Simulation summary

crystal & case & functional & remark & lowest segregation energy, referenced to a substitutional site in bulk TiN (negative values favour segregation) [eV] \\
\hline
Cu substituting for Ti at the Σ13 (510)[001] symmetric tilt grain boundary in rock-salt TiN & one solute atom per 0.91 nm² & RPBE & not checked against measurements; the solute relaxes over 1 Å off that site & -0.75 \\